Simulation summary

Within r2SCAN+rVV10, HfI₄/RuAl(110), clean surface (undissociated, 1.00 molecules/nm²) (remark: partly dissociated, with a bond stretched by over 18%) is found to have a shortest bond from adsorbate Hf to surface Al of 2.97 Å, a shortest bond from adsorbate I to surface Ru of 2.85 Å, a shortest bond from adsorbate I to surface Al of 2.83 Å, a shortest bond from adsorbate Hf to surface Ru of 2.52 Å and a largest change in Hf-I bond length on adsorption of 0.617 Å.

Within vdW-DF2, HfCl₄ on an otherwise clean Al(111) surface (undissociated, 0.91 molecules/nm²) is found to have a shortest bond from adsorbate Hf to surface Al of 2.98 Å.